r2SCAN gives a neutral Mg-on-Sn antisite in Ga1 Mg1 N3 Sn1 (space group Cc) (36-atom supercell) (remark: doubtful: the moment doesn't fit the electron count, so bands are partly filled on this k-mesh) a calculated largest eigenvalue gap in the neighborhood of the Fermi level of 1.388 eV and a calculated ε(lowest unoccupied) − ε(highest occupied) of 0.000 eV.